compound; symmetry; theory; result
Tl2SrO4; Pnma; DFT (r2SCAN); "mean onsite force constant of the thallium atoms 200 N/m; mean onsite force constant of the strontium atoms 111 N/m; mean onsite force constant of the oxygen atoms 118 N/m"
orthorhombic La2TiO5; -; DFT (r2SCAN); "mean onsite force constant of the lanthanum atoms 195 N/m; mean onsite force constant of the titanium atoms 452 N/m; mean onsite force constant of the oxygen atoms 167 N/m"
CaCuGeO4·H2O; P2_1/c; DFT (r2SCAN); "mean onsite force constant of the calcium atoms 142 N/m; mean onsite force constant of the copper atoms 237 N/m; mean onsite force constant of the germanium atoms 569 N/m; mean onsite force constant of the oxygen atoms 293 N/m; mean onsite force constant of the hydrogen atoms 228 N/m"
Ca2Zn2P3; C2/m; DFT (r2SCAN); "mean onsite force constant of the calcium atoms 80 N/m; mean onsite force constant of the zinc atoms 88 N/m; mean onsite force constant of the phosphorus atoms 129 N/m"
Pb5ZrTi4O15; Cmm2; DFT (r2SCAN); "mean onsite force constant of the lead atoms 99 N/m; mean onsite force constant of the zirconium atoms 353 N/m; mean onsite force constant of the titanium atoms 382 N/m; mean onsite force constant of the oxygen atoms 170 N/m"
Nb4O5; P4_2/nmc; DFT (r2SCAN); "mean onsite force constant of the niobium atoms 343 N/m; mean onsite force constant of the oxygen atoms 213 N/m"
TlScTe2; R-3m; r²SCAN+rVV10; "mean onsite force constant of the thallium atoms 25 N/m; mean onsite force constant of the scandium atoms 83 N/m; mean onsite force constant of the tellurium atoms 74 N/m"
PN2H; P2_12_12_1; DFT (r2SCAN); "mean onsite force constant of the phosphorus atoms 832 N/m; mean onsite force constant of the nitrogen atoms 556 N/m; mean onsite force constant of the hydrogen atoms 254 N/m"
antiperovskite Mn3ZnN; Pm-3m; DFT (r2SCAN); "mean onsite force constant of the manganese atoms 176 N/m; mean onsite force constant of the zinc atoms 82 N/m; mean onsite force constant of the nitrogen atoms 255 N/m"
α-SnSe; -; r²SCAN+rVV10; "mean onsite force constant of the tin atoms 72 N/m; mean onsite force constant of the selenium atoms 81 N/m"
Mg2InCr3S8; R-3m; DFT (r2SCAN); "mean onsite force constant of the magnesium atoms 107 N/m; mean onsite force constant of the indium atoms 145 N/m; mean onsite force constant of the chromium atoms 183 N/m; mean onsite force constant of the sulfur atoms 140 N/m"
Rb(HF)(H2PO4); Pna2_1; DFT (r2SCAN); "mean onsite force constant of the rubidium atoms 34 N/m; mean onsite force constant of the hydrogen atoms 173 N/m; mean onsite force constant of the phosphorus atoms 1061 N/m; mean onsite force constant of the oxygen atoms 403 N/m; mean onsite force constant of the fluorine atoms 189 N/m"